Simulation summary

| formula | case | theory | remark | activation barrier relative to the adsorbed state [eV] | energy of the transition state with respect to the separated reactants [eV] |
|---|---|---|---|---|---|
| a-SiO2 slab with 4.1 surface OH per nm² | reaction C2H5O* + H2 → EtOH + H* at a full inhibitor layer of ethanol (bound by EtOH + OH* → C2H5O* + H2O; 3.4 per nm²), A = 1.45 nm² per cell | ωB97M-V//r2SCAN+rVV10 | r2SCAN+rVV10 missed its lab check on layers' densities and losses; one patch of a glass that a learned potential made; the saddle covers only part of the step; the slab has a lower form | 2.36 | 2.24 |